First-principles data

DFT (PBEsol) gives LaAuGa6 (P4/mmm) (at 10 GPa) a lowest zone-centre optic mode frequency (negative when imaginary) of 44.13 1/cm.